{"formula": "Rh₂CuAl₃", "sg": "P4/mmm, tetragonal", "xc": "DFT (r2SCAN)", "reflectance (450 nm) [%]": 45, "reflectance (550 nm) [%]": 59, "reflectance (633 nm) [%]": 66, "reflectance (650 nm) [%]": 67}